Calculated properties

bare Si(100), with buckled dimers (p(2×2)), C atom (bonded to H and 2 C; one of 2 alike) of intact adsorbed Pt(MeCp)Me3, coverage 0.85 per nm²; r2SCAN ΔSCF on r2SCAN+rVV10 geometries (remark: its lab check passed, but had no case like this; partly dissociated, with a bond stretched by over 18%; at best metastable, as a reacted form is lower; less sure, as electrons probably drifted into a level that the hole pulls down); core-level C 1s binding energy (from the vacuum level of the adsorbate-free surface, calibrated to one measured line): 288.96 eV
Si adatom on the mixed Al/Co-terminated CoAl(110) surface, most favorable site, 1.5 Si atoms nm⁻²; rev-vdW-DF2 (remark: metastable, as a structure with a displaced host atom lies lower); vibrational frequency of Si in the fixed host (lowest of three modes): 174 cm⁻¹; vibrational frequency of Si in the fixed host (middle of three modes): 219 cm⁻¹; vibrational frequency of Si in the fixed host (highest of three modes): 314 cm⁻¹
8-formula-unit perovskite SrHfO3 cell containing 2 La in place of Sr and 1 vacant Sr site, lowest-energy ordering sampled, stress-free Pm structure; r2SCAN+rVV10 (remark: not checked against measurements); mean bond length of La: 2.600 Å; shortest bond of La: 2.440 Å; effective coordination number of La: 8.5; largest displacement of La from its ideal site: 0.20 Å; mean bond length of Sr: 2.675 Å; shortest bond of Sr: 2.484 Å
lone Ru atom on free-standing graphene with a 4-vacancy cluster comprising one C site and its three adjacent sites; r2SCAN+rVV10 (remark: not checked against measurements; the atom falls into the opening, which then holds it; a hop in from further out wasn't calculated; leaving the opening costs more); barrier to pass through the sheet from where it lands: 0.00 eV
unsaturated bond on a Ge atom bonded to three other Ge atoms, close to the interface of Al2O3 on Ge(001), 0.6 Å into the Ge from interface 2, the lower (001) face of Ge against Al2O3, total charge 0, reaction: Ge• + H2O → Ge-OH + H; HSE06 (remark: one path at one site in one model; the bonds that change differ from those named; the released atom ends up bonded, not free; not checked against measurements); energy of the initial state relative to the neutral dangling bond alone and H2O in the gas: -0.25 eV; energy of the transition state relative to the neutral dangling bond alone and H2O in the gas: -0.22 eV
amorphous InGaZnO_x (In/Ga/Zn molar ratio 1/1/4), O atom (bonded to 3 Zn at 1.88 to 1.91 Å), defect-free, melt-quenched sample 2; LAK on r2SCAN geometries (remark: such values missed their lab check; a learned potential made the glass); quadrupole coupling C_Q of ¹⁷O: 3.67 MHz
InGaZnO4 (space group P2/m), Mn on Ga's site, Ga and Zn ordered in rows, charge 0, spin 2, about Cs symmetry, nucleus: In with 6 O at 2.14 to 2.25 Å, 3.63 Å from the atom with the most spin, mean of 2 alike; HSE06; net spin on the atom (in its Voronoi cell): 0.003 electrons; net s spin on the atom (in its PAW sphere): 0.001 electrons; net p spin on the atom (in its PAW sphere): 0.002 electrons
Ni adatom on Ni-terminated δ-Ni2Si(100), unreconstructed surface, lowest-energy termination; RPBE (remark: the same calculation in r2SCAN missed its lab check on pure metals' adatoms); migration barrier (along [010]): 1.03 eV; activation energy of diffusion, formation plus migration (along [010], stoichiometric crystal at 300 °C): 1.35 eV; migration barrier counted from the lowest metastable state on its path (along [010]): 0.43 eV
non-crystalline Al2O3 carrying 7.2 fluorine atoms per nm² of surface; HSE06 ΔSCF on r2SCAN+rVV10 geometries (remark: its lab check passed, but had no case like this; one small patch, and a learned potential made the glass; the surface is metastable, as it has a lower form; its calibration, in a metal, may not carry over); core-level Al 2p3/2 binding energy (interior line, about 5 Å deep, from the vacuum level, calibrated to one measured line): 81.20 eV
amorphous InGaZnO_x (In/Ga/Zn molar ratio 1/3/6), O atom (of a hydroxyl; neighbours Zn at 2.00 Å (which has 4 O), Zn at 2.12 Å (5 O), Zn at 2.19 Å (5 O); H at 0.990 Å; 0.99 Å from the defect) at interstitial H (charge +1; as a hydroxyl; nearest metals Zn at 2.4 Å, Zn at 2.5 Å, Zn at 2.6 Å, Zn at 2.8 Å and Zn at 2.9 Å); LAK on r2SCAN geometries (remark: such values missed their lab check; a learned potential made the glass; includes a lasting rearrangement of the glass); quadrupole coupling C_Q of ¹⁷O: -4.71 MHz; field-gradient asymmetry η: 0.04
gaseous Ru(CO)(PH3), name: carbonyl(phosphine)ruthenium; B2GP-PLYP-D3(BJ)//ωB97X-D3(BJ) (remark: a ground state's spin is unsure); electronic energy of the singlet relative to the triplet: -0.29 eV
4H-SiC (space group P63mc), O on C's site next to O on C's site, 4H polytype, charge -1, spin 1/2, on the hexagonal site of C and the hexagonal site of C, about C1 symmetry, nucleus: Si with 1 O at 1.67 Å, 2 C at 1.87 to 1.88 Å and 1 Si at 2.35 Å, 2.92 Å from the atom with the most spin; DD-PBE0 on HSE06 geometries; net spin on the atom (in its Voronoi cell): 0.053 electrons
gas-phase electron-impact dissociative ionization e + Mo(CO)5(OH2) → Mo(CO)4(OH2)⁺ + CO + 2e; B2GP-PLYP-D3(BJ)//ωB97X-D3(BJ) (remark: not checked against measurements); thermochemical threshold energy at 0 K: 9.17 eV
amorphous InGaZnO_x (In/Ga/Zn molar ratio 3/1/1), O atom (bonded to 3 In and 1 Ga; 2.78 Å from the defect) at an O vacancy holding one H (charge -1; as H on metal; the missing O was bonded to 2 In and 2 Zn; nearest metals Ga at 1.6 Å, In at 1.6 Å, Zn at 2.1 Å, Ga at 3.2 Å and Zn at 3.4 Å); r2SCAN (remark: such values missed their lab check; a learned potential made the glass; it may ionize in a larger cell; metals trap two of the electrons, and in HSE06 such forms are almost never as stable as charge +1; the sign means little, as η is near 1); quadrupole coupling C_Q of ¹⁷O: 1.19 MHz; field-gradient asymmetry η: 0.98
electron-induced loss of a singly charged fluorine cation from gas-phase TeO2F leaving neutral TeO2 and 2 free electrons; CCSD(T)//ωB97X-D3(BJ) (remark: not checked against measurements); thermochemical threshold energy at 0 K: 19.66 eV
substitutional carbon on the silicon site in the vicinity of the polar-face 4H-SiC/SiO2 interface, in 4H-SiC, 3.8 Å from C-face SiO2/4H-SiC(000-1) interface 2, site coordinated by 4 C; HSE06 (remark: one site in one model; one charge is only metastable; its depth differs with its charge; this method missed its lab check; includes rebonding); vertical level above valence band of 4H-SiC (charge +1 to 0): 1.29 eV; relaxation energy after the vertical transition (charge +1 to 0): 1.59 eV; mass-weighted displacement ΔQ between the charge states (+1/0): 3.4 amu^½ Å